{"formula": "reaction Si₂Cl₆* → SiCl₂SiCl₃* + Cl* on Si-terminated PtSi(011) (axes b < a < c) precovered with 15.8 Si per nm²", "case": "periodic surface cell of 1.58 square nanometres", "xc": "optB88-vdW//rev-vdW-DF2", "remark": "the same calculation in rev-vdW-DF2 missed its lab check on clean surfaces' barriers; the search may have missed a lower arrangement of the layer; DFT didn't follow the whole path", "activation barrier relative to the adsorbed reactant [eV]": 0.49, "transition-state energy relative to the gas-phase reactant [eV]": -0.26}
{"formula": "WC (tungsten carbide)", "sg": "P-6m2", "case": "WC structure, uniaxial tensile stress along [2-1-10] superimposed on a constant 4 GPa hydrostatic pressure, stress and strain measured from the pressurized state", "xc": "DFT (r2SCAN)", "dilatation at 1% applied strain in tension [%]": 0.6, "dilatation at 2.5% applied strain in tension [%]": 1.4, "dilatation at 5% applied strain in tension [%]": 2.7, "dilatation at 7.5% applied strain in tension [%]": 4.1, "dilatation at 10% applied strain in tension [%]": 5.5, "dilatation at 12.5% applied strain in tension [%]": 6.7}
{"formula": "indium zinc oxide (amorphous, 1 In per 5 Zn)", "case": "O atom (bonded to 2 In and 2 Zn; 3.28 Å from the defect) at two interstitial H from a split H2 (charge 0; as one H on metal and a hydroxyl; the metals nearest to either H are Zn at 1.6 Å, Zn at 2.4 Å, Zn at 2.5 Å, In at 2.6 Å and In at 2.7 Å)", "xc": "HSE06 on r2SCAN geometries", "remark": "such values missed their lab check; a learned potential made the glass; includes a lasting rearrangement of the glass", "¹⁷O quadrupolar coupling constant C_Q [MHz]": -3.40}
{"formula": "Ir (iridium)", "sg": "Fm-3m", "case": "(13 11 -1) free surface, miscut from (110), without reconstruction", "xc": "DFT (PBEsol)", "remark": "not checked against measurements", "surface energy σ [J/m²]": 3.38}
{"formula": "clean GaSb(110)", "case": "reaction AsH2C(CH3)3(g) → AsHC(CH3)3* + H* (dissociative adsorption; AsHC(CH3)3 goes to the Ga atom and H to the Sb atom) at two bonded surface atoms (bare Ga and bare Sb), 1.58 nm² cell", "xc": "HSE06-D3(BJ)//r2SCAN+rVV10", "remark": "not checked against measurements", "adsorption energy prior to reaction, negative for binding [eV]": -1.25, "energy change on going from the separated reactants to the product [eV]": -0.92}
{"formula": "one Br atom on free-standing graphene with a Stone-Wales defect", "xc": "rev-vdW-DF2 on r2SCAN+rVV10 geometries", "remark": "r2SCAN+rVV10 missed the one such barrier measured; bonds of the sheet break open; the atom probably desorbs more easily than it passes; partly strain, at r2SCAN+rVV10's lattice constant", "barrier to cross the sheet from the site where it first adsorbs [eV]": 7.32}
{"formula": "cristobalite-like germanium diselenide", "sg": "I-42d", "case": "interstitial gold", "xc": "DD-RSH-CAM", "dNN(Au–Se) at q = +1 [angstrom]": 2.60, "dNN(Au–Se) at q = 0 [angstrom]": 2.56}
{"formula": "AlAs (aluminum arsenide)", "sg": "F-43m", "case": "primary knock-on aluminum atom, PKA coordinated by 4 As, 144-atom supercell, 0 K, recoil direction [-1 0.15 0.55], 46° from the direction to a bonded neighbor, impact parameter 1.1 Å with the As atom 4.6 Å ahead, single trajectory, PKA energy 29.7 eV", "xc": "HSE06 on r2SCAN geometries", "remark": "not checked against measurements", "maximum potential energy along the trajectory relative to the perfect crystal [eV]": 22.27}
{"formula": "NH₂ on Ge(111) whose top Ge atoms each carry one H", "case": "coverage 0.80 per nm², reacted: NH3 (with H from the surface, unbound)", "xc": "r2SCAN+rVV10", "remark": "not checked against measurements; other products may be lower", "E_ads for reactive adsorption from the gas phase (negative if exothermic) [eV]": -1.85}
{"formula": "the reaction SiIN(CH3)2* → N(CH3)2* + SiI* on Si-terminated HfSi(210) (axes b < c < a)", "xc": "rev-vdW-DF2", "d(N–Si) at the transition state for the bond being cleaved [angstrom]": 2.83, "imaginary frequency of the transition state (magnitude, rigid slab) [cm⁻¹]": 76, "q_Bader(ads) at the TS [e]": -0.87, "zero-point energy contribution to the forward activation barrier [eV]": -0.05}
{"formula": "Si–H bond-breaking reaction of the model silicon cluster SiH(SiH₃)₂-H with OH⁻ in water", "case": "2 additional explicit water molecules, 1 M etchant, associative mechanism", "xc": "ωB97M-V/SMD//B3LYP-D4", "remark": "this method missed its lab check; no saddle was found, so a constrained structure stands in for it", "relative electronic energy of TS2 (Si-H scission, separated reactants as zero) [kJ mol⁻¹]": 4.5}
{"formula": "monoclinic hafnia", "case": "vacancy-barium pair (V_{O}–Ba_{Hf}), charge +1, spin 1/2, on the O site with 3 Hf at a mean 2.08 Å, about C1 symmetry, nucleus: Hf with 7 O at 2.02 to 2.32 Å, 4.81 Å from the atom with the most spin", "xc": "hybrid DFT (HSE06)", "remark": "this charge is never the stable one; the isotropic part lacks core polarization", "isotropic component of the ¹⁷⁷Hf hyperfine tensor [MHz]": -0.74, "¹⁷⁷Hf anisotropic hyperfine parameter b (A∥ = a + 2b) [MHz]": 0.04}
{"formula": "monolayer MoSe2", "case": "etch step ClF3(g) → ClF2 (near the surface, with no covalent bond to it) + F (on 1 Se), where the ClF2 is held as an anion (ClF3 breaking its Cl-F bond), lateral cell size: 1.51 nm²", "xc": "r2SCAN+rVV10", "remark": "charges from the smooth valence density", "atoms-in-molecules charge on the reacting selenium atom in the transition structure [e]": -0.38, "atoms-in-molecules charge on the reacting chlorine atom in the transition structure [e]": 1.01, "atoms-in-molecules charge on the reacting fluorine atom in the transition structure [e]": -0.40}
{"formula": "F_O in amorphous In-Ga-Zn-O (In:Ga:Zn = 1:4:1)", "case": "O site, d(O–Ga) = 1.82, 2.03, 2.18 Å and d(O–In) = 2.34 Å in the defect-free cell", "xc": "hybrid DFT (HSE06)", "remark": "a learned potential made the glass; not checked against measurements; one site in one model", "Fermi level, counted upwards from the conduction band minimum, at which the ion takes two electrons and parts into a neutral O vacancy and a distant ion (charge +1) [eV]": 0.13}
{"formula": "GaAs (F-43m) with Zr on 6.25% of the Ga sites (1.4×10²¹ cm⁻³)", "case": "periodic array of neutral dopants, at the undoped r2SCAN lattice, no spin-orbit coupling", "xc": "TASK on r2SCAN geometries", "remark": "not checked against measurements", "computed average energy of the spin-majority Zr d gap state, referenced to the valence-band maximum [eV]": 1.51, "computed bottom of the majority-spin zirconium d band inside the band gap above the valence-band edge [eV]": 1.32, "computed top of the majority-spin-channel Zr d defect band in the gap, referenced to the VBM [eV]": 1.65, "electron filling of the spin-majority Zr d-derived gap level [%]": 49, "Zr contribution to the Zr d level within the band gap, majority-spin channel [%]": 70}
{"formula": "regular Ge-Ge bond with added NH near the interface of nitrided GeO2 on Ge(001)", "case": "z = 1.1 Å into Ge, with z = 0 at interface 2", "xc": "HISS", "remark": "one site in one model; one charge is only metastable; a lower structure may be missing; the defect moves or rebonds away from this site; its rebonding leaves an atom further out short of a bond; the same calculation in HSE06 missed its lab check", "defect level (+2/0) above EV of germanium [eV]": -0.45}
{"formula": "amorphous mixed oxide of indium, gallium and zinc in the atomic proportions 3:1:1", "case": "O atom (bonded to 2 In and 2 Zn; 2.81 Å from the defect) at interstitial H (charge +1; as a hydroxyl; nearest metals Ga at 2.4 Å, Zn at 2.4 Å, Zn at 2.7 Å, In at 3.0 Å and In at 3.2 Å)", "xc": "LAK on r2SCAN geometries", "remark": "such values missed their lab check; a learned potential made the glass", "¹⁷O quadrupolar coupling constant C_Q [MHz]": 1.72}
{"formula": "Si (Fd-3m) with Pb on 0.781% of the Si sites (3.9×10²⁰ cm⁻³)", "case": "periodic array of neutral dopants, at the undoped r2SCAN lattice, no spin-orbit coupling", "xc": "HSE06 on r2SCAN geometries", "remark": "not checked against measurements", "rms electron–impurity matrix element times supercell volume at momentum transfer 0.58 Å⁻¹, 0.04 eV from the band edge [eV Å³]": 25}
{"formula": "β-Si₃N₄(0001) with 6.0 NH₂ and 6.0 NH per nm², after adding 5.3 HCl per nm²", "case": "one impact of a neutral 25 eV Ar atom, normal incidence, aimed 0.1 Å from the highest Si atom, on a line passing 1.22 Å from H 4.1 Å above the top and 0.33 Å from H 3.1 Å above the top, slab at 0 K, depth measured below the host's highest atom, negative above it", "xc": "r2SCAN molecular dynamics", "remark": "the total energy wasn't well conserved; one trajectory, not a mean", "kinetic energy of the projectile at t = 35.6 fs [eV]": 8.89, "kinetic energy of the projectile at t = 45.7 fs [eV]": 6.47, "kinetic energy of the projectile at t = 82.1 fs [eV]": 4.28, "kinetic energy of the projectile at t = 158.3 fs [eV]": 1.84, "kinetic energy of the projectile at t = 228.5 fs [eV]": 3.43, "kinetic energy of the projectile at t = 271.9 fs [eV]": 3.75}
{"formula": "Sr- and W-codoped o-ZrO₂ (Pca2₁), Sr at 6.25% and W at 6.25% of the cation sublattice", "case": "unstressed, one Zr₂₈Sr₂W₂O₆₄ special quasi-random structure, single-domain, long axis labelled 1, positive 3 along the polarization relative to the fluorite parent phase", "xc": "r2SCAN+rVV10", "remark": "not checked against measurements; uncertain, as one strain is very soft", "d33 [pm/V]": -4.0, "d31 [pm/V]": -5.4, "d32 [pm/V]": -2.7, "d15 [pm/V]": -3.8, "d24 [pm/V]": 10.3}
{"formula": "rhombohedral LaAlO3", "sg": "R-3c", "case": "Si on Al's site next to a vacancy of O, charge +1, atom: Al with 5 O at 1.84 to 1.88 Å, 2.0 Å from the defect", "xc": "PBEsol ΔSCF on r2SCAN geometries", "remark": "such values missed their lab check, which had only other elements", "Al 2p XPS chemical shift relative to the defect-free host [eV]": -0.11}
{"formula": "reactant complex of the gas-phase abstraction Rh(Me-amd)(CO)2 + CH3 → Rh(CH3NC(CH2)NCH3)(CO)2 + CH4", "case": "doublet; Me-amd: N,N'-dimethylacetamidinate", "xc": "r2SCAN-D4//ωB97X-D3(BJ)", "remark": "not checked against measurements", "ΔH_298 with respect to the isolated reactants [kJ mol⁻¹]": -6.4}
{"formula": "baddeleyite (zirconium dioxide)", "case": "cobalt at the zirconium position, charge +1, spin 2, about C1 symmetry, nucleus: O with 1 Co at 2.19 Å and 2 Zr at 2.25 to 2.28 Å, 2.19 Å from the atom with the most spin", "xc": "hybrid DFT (HSE06)", "remark": "a lower, rearranged state exists; the ground state is unsure", "a_iso(¹⁷O) [MHz]": -23.2, "¹⁷O anisotropic HFCC A_aniso (A∥ = A_iso + 2A_aniso) [MHz]": -30.8, "¹⁷O quadrupole coupling constant [MHz]": -14.8, "EFG asymmetry (Vxx − Vyy)/Vzz": 0.22, "spin density integrated over the atom's Voronoi cell [electrons]": 0.966, "PAW-sphere s spin population of the atom [electrons]": 0.018}
{"formula": "N on O's site near the interface of amorphous Al2O3 on amorphous In3GaZn2O8", "case": "2.4 Å into the amorphous In3GaZn2O8 from interface 1, at a site bonded to 2 Ga + 1 Zn", "xc": "DFT (r2SCAN)", "remark": "one site in one model; a metastable level in HSE06; the glass itself may hold the carrier; includes a wider rearrangement of the stack; not converged with the cell's size; its depth differs with its charge; the same calculation in HSE06 missed its lab check", "(+5/+4) charge transition level above the a-In₃GaZn₂O₈ VBM [eV]": 1.07}
{"formula": "4H-silicon carbide", "case": "vanadium at the silicon position paired with magnesium at the silicon position, 4H polytype, charge -1, on the Si site with 4 C at 1.88 to 1.89 Å and the Si site with 4 C at 1.89 to 1.90 Å, atom: Mg with 4 C at 2.07 to 2.14 Å, part of the defect", "xc": "r2SCAN ΔSCF", "remark": "such values missed their lab check, which had only other elements; the frozen core may make Mg's shifts 10 to 20% too large", "Mg 2p core-level binding energy shift relative to substitutional Mg on the Si site in charge state -2 [eV]": 0.69, "Mg 2p BE shift due to initial-state effects, relative to the Mg-on-Si defect at q = -2 [eV]": 0.71, "Mg 2p XPS shift due to final-state effects (referenced to magnesium substituting for silicon in the -2 charge state) [eV]": -0.02}
{"formula": "InP", "sg": "F-43m", "case": "Mg on In's site at the P core of the 90° Shockley partial, Burgers vector 1/6⟨112⟩, line along ⟨110⟩, glide plane (111), core structure: glide set, with the double-period reconstruction, one defect per 16.7 Å of line", "xc": "DFT (r2SCAN)", "remark": "this method missed its lab check in Si; includes the potential of a charged line, which depends on the cell", "segregation energy to the dislocation with EF at VBM + 0.49 eV, sign chosen so that positive means attraction [eV]": 0.57, "segregation energy to the dislocation with EF at VBM + 1.03 eV, sign chosen so that positive means attraction [eV]": 0.57}
{"formula": "gallium zinc oxide (amorphous, 5 Ga per 1 Zn)", "case": "O atom (bonded to 2 Ga and 1 Zn at 1.85 to 1.94 Å), non-defective cell, melt-quench realization 5", "xc": "r2SCAN with semicore states", "remark": "such values missed their lab check; a learned potential made the glass", "¹⁷O quadrupolar coupling constant C_Q [MHz]": 6.70}
{"formula": "gallium zinc oxide (amorphous, 1 Ga per 5 Zn)", "case": "O atom (bonded to 3 Zn; 3.97 Å from the defect) at an O vacancy holding two H (charge +2; as one H on metal and a hydroxyl; the missing O was bonded to 2 Ga and 1 Zn; nearest metals Ga at 1.7 Å, Zn at 2.0 Å, Ga at 2.9 Å, Zn at 3.0 Å and Ga at 3.3 Å)", "xc": "DFT (r2SCAN)", "remark": "such values missed their lab check; a learned potential made the glass", "¹⁷O quadrupolar coupling constant C_Q [MHz]": 4.85, "electric-field-gradient (EFG) asymmetry η": 0.23}
{"formula": "rutile-structured SnO₂ (110) surface without adsorbates", "case": "etch step Br2(g) → Br (on 1 O) + Br (on 1 Sn) (Br2 breaking its Br-Br bond), lateral cell size: 1.29 nm²", "xc": "HSE06-D3(BJ)//r2SCAN+rVV10", "remark": "not checked against measurements; may be too low, as electrons may enter the slab's coarsely sampled conduction band; sensitive to the slab's thickness", "Ea (from the adsorbed state) [eV]": 0.31, "E(TS) − E(separated reactants) [eV]": -0.73, "ΔE‡_rev [eV]": 0.59}
{"formula": "wurtzite AlN", "sg": "P63mc", "case": "Mg on Al's site next to O on N's site, charge +1, spin 1/2, about Cs symmetry, nucleus: Al with 4 N at 1.87 to 1.91 Å, 1.91 Å from the atom with the most spin", "xc": "hybrid DFT (HSE06)", "remark": "the isotropic part lacks core polarization", "a_iso(²⁷Al) [MHz]": -26.5, "b(²⁷Al) = (A∥ − A_iso)/2 [MHz]": 1.48}
{"formula": "interstitial H near the interface of nitrided SiO2 on Si0.75Ge0.25(110) strained to Si", "case": "0.5 Å into the amorphous SiO2 from interface 1, bonded to 1 N at charge +1, bonded to 1 Si at charge -1, Fermi level at the VBM of Si0.75Ge0.25, against H2 molecules", "xc": "DFT (r2SCAN)", "remark": "one site in one model; the H stays a proton, with its electrons on the stack's own atoms; not checked against measurements", "ΔHf (q = 0) [eV]": 1.24}
{"formula": "near-interface Si dangling bond (3 × N back bonds) with NH₂ added, Si₃N₄ on polar GaN faces", "case": "1.0 Å into amorphous Si₃N₄ from interface 2 (N face, (000-1), of GaN)", "xc": "hybrid DFT (HSE06)", "remark": "one site in one model; this method missed its lab check", "one third of the trace of the 14N hyperfine tensor A, atom with the most spin, charge state +1 [MHz]": 34.9}